Computed values

[BEEF-vdW] Ta4Mo3 (space group R3m) (remark: doubtful: it includes the strain energy of another functional's geometry): E_form = -0.10 eV per atom